| Compound | Space group | Case | lab value | Theory | Remark | Result |
|---|---|---|---|---|---|---|
| GaSn | P6₃/mmc, no. 194 | - | - | PBE | without LO-TO splitting | top zone-centre optical mode 138 cm⁻¹ |
| TiSiC₂ | P6₃mc, no. 186 | +1.5% uniaxial strain parallel to [0001] | - | PBE | - | strain energy per atom 2.489 meV per atom; σ_uniaxial (tensile > 0) 4.720 GPa |
| CaSrTi2O6 | Amm2 | - | - | PBEsol | - | theoretical density 4.541 g/cc; average nearest-neighbor distance 2.013 Å; a-axis lattice constant 7.716 Å; lattice constant b 5.479 Å; unit-cell edge length c 5.525 Å; average Ti-site bond length (6 nearest neighbors) 1.944 Å |
| Ga₄As₃Bi | Pmm2, no. 25 | at a pressure of 4 GPa | - | PW91 | - | calculated band gap E_g 0.0 eV |
| AgCu₂Co₂ | R3m, no. 160 | at the lattice parameters of AgCu₂Al₂ | - | PBE | - | total magnetic moment per atom 0.7 Bohr magnetons per atom |
| alumina (Al₂O₃) | R3m, no. 160 | - | Al2O3 (hR10, R-3c): band gap = 8.7 eV (ceramic, >99% purity) | optB88-vdW | - | calculated minimum direct band gap 4.267 eV |
| Ga₂CS | R3m, no. 160 | - | - | PBE | - | calculated band gap E_g 0.9 eV |
| AgCuAl₂ | R3m, no. 160 | ε_biax = -2% in the (112̄0) plane | - | EAM (force field) | - | volume per atom 15 Å^3/atom |
| barium titanate (BaTiO₃) | C222₁, no. 20 | +1.5% uniaxial strain parallel to [001] | - | PBE | - | longest O bond length in the first coordination shell 2.009 Å; mean ε_trans -0.222 % |
| Na₂Ag₃Cl₅ | C2/m, no. 12 | ε_biax = -3% in the (100) plane | - | PBEsol | - | calculated band gap E_g 1.5 eV |
| W₃MoS₄Te₄ | Pm, no. 6 | +3% uniaxial strain parallel to [010] | - | r2SCAN+D3(BJ) | - | a-axis lattice constant 5.889 Å; lattice constant b 3.439 Å; unit-cell edge length c 13.30 Å; theoretical density 7.926 g/cc; average nearest-neighbor distance 2.552 Å; minimum first-shell distance around Te 2.696 Å |
| ordered In₀.₅Ga₀.₅ | Pm3̄m, no. 221 | - | - | PET-OMat-S (machine-learned potential) | - | E_form 0.0 eV per atom |
| boron nitride (BN) | - | atomically thin sheet, +1.5% equibiaxial in-plane strain | - | non-SCC DFTB+LJ (tight binding) | - | strain energy per atom 13.77 meV per atom; mean normal membrane stress (tension positive) 5.097 N/m |
| W₂TaN₃ | P6̄m2, no. 187 | - | - | PBE | doubtful: it includes the strain energy of another functional's geometry | E_form -0.4 eV per atom |
| V5Co4As4 | I4/m | - | - | PBE | - | a-axis lattice constant 9.713 Å; unit-cell edge length c 3.600 Å |
| ordered Ga₀.₄Al₀.₆Sb | Imm2, no. 44 | ε_biax = -2.25% in the (100) plane | - | r2SCAN | - | volume per atom 28 Å^3/atom |
| ScBi₂GaO₆ | R3, no. 146 | -1% uniaxial strain parallel to [0001] | - | MACE-MPA-0 (machine-learned potential) | - | strain energy per atom 0.543 meV per atom; σ_uniaxial (tensile > 0) -1.266 GPa |
| TaMoC₂ | R3̄m, no. 166 | - | - | PET-OMat-S (machine-learned potential) | - | volume per atom 11 Å^3/atom |
| ScCo₂ | Fd3̄m, no. 227 | - | - | PBEsol | - | total magnetic moment per atom 0.5 Bohr magnetons per atom |
| PtNi₂Si₆ | I4/mmm, no. 139 | at a pressure of 4.5 GPa | - | LDA (VWN) | - | DOS near E_F (about ±0.2 eV) 0.282 states/eV per atom |
| molybdenum dibromide dioxide (MoO₂Br₂) | Cc, no. 9 | +4.5% shear deformation between [001] and [010] | - | rev-vdW-DF2 | - | calculated band gap E_g 1.1 eV |
| lead(II) oxide (PbO) | - | atomically thin sheet | - | PBEsol | - | a-axis lattice constant 3.969 Å; average nearest-neighbor distance 2.318 Å; thickness excluding van der Waals radii 2.397 Å; minimum first-shell distance around Pb 2.318 Å; longest Pb bond length in the first coordination shell 2.318 Å |
| Ga₂Al₄PAs₅ | P3m1, no. 156 | - | - | MACE-MPA-0 (machine-learned potential) | without LO-TO splitting | top zone-centre optical mode 389 cm⁻¹ |
| SrNaIn2 | Fm-3m | -0.8% uniaxial strain along [110] | - | PET-OMat-S (machine-learned potential) | - | lowest ω_opt(Γ) (< 0 if imaginary) 56.21 cm⁻¹ |